DFT results

Compound & System & Functional & Remark & Mean IE of the two faces [eV] & Electron affinity E_vac − E_C (avg. of both sides) [eV] & Calculated VBM–CBM gap (counting any surface states) [eV] \\
\hline
slab model of the cubic HfO2 (100) surface (Fm-3m, free-standing, 8 cation layers) & unpassivated, symmetry enforced & r²SCAN+rVV10 & not checked against measurements; keeps its phase only while its symmetry is held; the k-mesh can miss a band edge & 6.88 & 4.34 & 2.54 \\